r2SCAN+U+rVV10 predicts that V3WO4(PO4)4 (space group P2) has a saturation magnetization of 0.038 T and a spin polarization ratio at the Fermi level of 100 %.
r2SCAN+U gives monoclinic CdIn2UCl8 (space group P2/m) a saturation magnetization of 0.060 T.